Relaxed structures from a DFT study of the reaction Ir(acac)(CO)2* → Ir(CH3C(O)CC(CH3)O)(CO)2* + H* on Ir(111) precovered with 3.7 NH per nm²

They can include metastable forms and reference structures, such as a clean host or a free molecule. Learned potentials proposed many of the starting structures, and made any amorphous part.

A slab (H6Ir150N6), relaxed in rev-vdW-DF2 with the first 100 atoms held:
162
Lattice="13.643 0 0 -6.8215 11.8152 0 0 0 30" pbc="T T F"
Ir 1.364 0.788 6
Ir 4.093 0.788 6
Ir 6.821 0.788 6
Ir 9.55 0.788 6
Ir 12.279 0.788 6
Ir 0 3.151 6
Ir 2.729 3.151 6
Ir 5.457 3.151 6
Ir 8.186 3.151 6
Ir 10.914 3.151 6
Ir -1.364 5.514 6
Ir 1.364 5.514 6
Ir 4.093 5.514 6
Ir 6.822 5.514 6
Ir 9.55 5.514 6
Ir -2.729 7.877 6
Ir 0 7.877 6
Ir 2.729 7.877 6
Ir 5.457 7.877 6
Ir 8.186 7.877 6
Ir -4.093 10.24 6
Ir -1.364 10.24 6
Ir 1.364 10.24 6
Ir 4.093 10.24 6
Ir 6.822 10.24 6
Ir 0 0 8.228
Ir 2.729 0 8.228
Ir 5.457 0 8.228
Ir 8.186 0 8.228
Ir 10.914 0 8.228
Ir -1.364 2.363 8.228
Ir 1.364 2.363 8.228
Ir 4.093 2.363 8.228
Ir 6.822 2.363 8.228
Ir 9.55 2.363 8.228
Ir -2.729 4.726 8.228
Ir 0 4.726 8.228
Ir 2.729 4.726 8.228
Ir 5.457 4.726 8.228
Ir 8.186 4.726 8.228
Ir -4.093 7.089 8.228
Ir -1.364 7.089 8.228
Ir 1.364 7.089 8.228
Ir 4.093 7.089 8.228
Ir 6.821 7.089 8.228
Ir -5.457 9.452 8.228
Ir -2.729 9.452 8.228
Ir 0 9.452 8.228
Ir 2.729 9.452 8.228
Ir 5.457 9.452 8.228
Ir 0 1.575 10.456
Ir 2.729 1.575 10.456
Ir 5.457 1.575 10.456
Ir 8.186 1.575 10.456
Ir 10.914 1.575 10.456
Ir -1.364 3.938 10.456
Ir 1.364 3.938 10.456
Ir 4.093 3.938 10.456
Ir 6.822 3.938 10.456
Ir 9.55 3.938 10.456
Ir -2.729 6.301 10.456
Ir 0 6.301 10.456
Ir 2.729 6.301 10.456
Ir 5.457 6.301 10.456
Ir 8.186 6.301 10.456
Ir -4.093 8.665 10.456
Ir -1.364 8.665 10.456
Ir 1.364 8.665 10.456
Ir 4.093 8.665 10.456
Ir 6.821 8.665 10.456
Ir -5.457 11.027 10.456
Ir -2.729 11.027 10.456
Ir 0 11.027 10.456
Ir 2.729 11.027 10.456
Ir 5.457 11.027 10.456
Ir 1.364 0.788 12.684
Ir 4.093 0.788 12.684
Ir 6.821 0.788 12.684
Ir 9.55 0.788 12.684
Ir 12.279 0.788 12.684
Ir 0 3.151 12.684
Ir 2.729 3.151 12.684
Ir 5.457 3.151 12.684
Ir 8.186 3.151 12.684
Ir 10.914 3.151 12.684
Ir -1.364 5.514 12.684
Ir 1.364 5.514 12.684
Ir 4.093 5.514 12.684
Ir 6.822 5.514 12.684
Ir 9.55 5.514 12.684
Ir -2.729 7.877 12.684
Ir 0 7.877 12.684
Ir 2.729 7.877 12.684
Ir 5.457 7.877 12.684
Ir 8.186 7.877 12.684
Ir -4.093 10.24 12.684
Ir -1.364 10.24 12.684
Ir 1.364 10.24 12.684
Ir 4.093 10.24 12.684
Ir 6.822 10.24 12.684
Ir 0.003 0.003 14.867
Ir 2.728 0.008 14.924
Ir 6.817 2.349 14.915
Ir -1.354 2.358 14.905
Ir 1.37 2.356 14.928
Ir 4.094 2.366 14.881
Ir 9.542 2.355 14.898
Ir -2.723 4.727 14.898
Ir 0.008 4.727 14.9
Ir 2.732 4.729 14.907
Ir 5.445 4.728 14.918
Ir 8.183 4.724 14.884
Ir -4.09 7.095 14.897
Ir -1.359 7.091 14.899
Ir 1.366 7.084 14.903
Ir 4.09 7.09 14.871
Ir 6.809 7.085 14.898
Ir 2.721 9.448 14.921
Ir -5.46 9.466 14.906
Ir -2.725 9.458 14.898
Ir 0 9.456 14.905
Ir 5.454 9.453 14.912
Ir -1.361 11.813 14.903
Ir 1.364 11.814 14.869
Ir 4.091 11.811 14.909
Ir 10.907 1.626 17.067
Ir -1.356 3.95 17.061
Ir 6.817 3.936 17.068
Ir 9.558 3.944 17.082
Ir -2.774 6.273 17.079
Ir 2.743 6.309 17.139
Ir 8.193 6.304 17.076
Ir 6.866 8.631 17.069
Ir -4.079 8.665 17.06
Ir 1.342 8.65 17.139
Ir -2.717 10.983 17.14
Ir 0.011 11.037 17.139
Ir -0.032 1.582 17.15
Ir 5.489 1.592 17.158
Ir 8.191 1.642 17.157
Ir 1.326 3.974 17.157
Ir 4.123 3.957 17.16
Ir 0.003 6.254 17.174
Ir 5.523 6.27 17.169
Ir -1.41 8.689 17.181
Ir 4.094 8.713 17.162
Ir -5.459 10.994 17.16
Ir 2.778 11.002 17.168
Ir 5.412 11.003 17.177
Ir 2.708 1.565 17.262
N 8.219 0.026 18.367
N 4.165 0.729 18.413
N 2.713 3.244 18.415
N 4.132 7.102 18.372
N -0.036 7.858 18.394
N 6.802 11.8 18.387
H 8.229 0.035 19.391
H 4.181 0.712 19.438
H 2.71 3.262 19.439
H 4.145 7.106 19.396
H -0.044 7.852 19.418
H 6.796 11.796 19.411
